Calculated properties

crystal, system, method, spin density integrated over the atom's Voronoi cell [electrons]
tetragonal rutile tin dioxide, "Sb–Zn defect pair (Sb_Sn–Zn_Sn), charge +1, spin 1, about C1 symmetry, nucleus: Sn with 6 O at 2.02 to 2.17 Å, 4.92 Å from the atom with the most spin", r2SCAN on HSE06 geometries, -0.007
zinc-blende indium phosphide, "C–P defect pair (C_P–P_In), charge 0, spin 1/2, about Cs symmetry, nucleus: P with 3 In at 2.56 to 2.58 Å and 1 P at 2.60 Å, with the most spin", PBEsol on HSE06 geometries, 0.195